{"formula": "gallium tantalate", "sg": "Pna2_1, No. 33", "case": "(100) facet, 8.4 Å thick film", "xc": "DFT-PBEsol", "theoretical smallest direct gap [eV]": 2.507}
{"formula": "InSiTe3", "sg": "P-31m, No. 162", "case": "2D sheet, 1-layer", "xc": "GW (G₀W₀@r2SCAN)", "theoretical smallest direct gap [eV]": 1.996}
{"formula": "Y2CI2", "sg": "R-3m, No. 166", "case": "2D sheet, 1-layer", "xc": "HSEsol", "theoretical smallest direct gap [eV]": 1.577}
{"formula": "Ba3RuN3", "sg": "P6_3/m, No. 176", "case": "(0001) facet, 10.9 Å thick film", "xc": "DFT-r2SCAN", "remark": "doubtful: the gap is so narrow that the bands may be crossed or inverted", "theoretical smallest direct gap [eV]": 0.072}